## orthorhombic ZrCoP (Pnma), (001) surface
learned potential, on a structure that it relaxed and DFT didn't results
adsorption energy of N by a learned potential, which relaxed the structure: -1.66 eV

## orthorhombic DyCo2NiB2 (Cmmm), (010) surface
learned potential, on a structure that it relaxed and DFT didn't results
adsorption energy of N by a learned potential, which relaxed the structure: -1.25 eV